First-principles data

crystal	system	functional	net spin on all the C atoms [electrons]	net spin on all the H atoms [electrons]	net spin on all the Si atoms [electrons]	net spin on all the V atoms [electrons]
4H-SiC	pair made of vanadium on the Si site and an interstitial H atom, 4H polytype, charge 0, spin 1, on the quasi-cubic site of Si, about Cs symmetry	DD-PBE0 on HSE06 geometries	0.07	0.09	0.12	1.72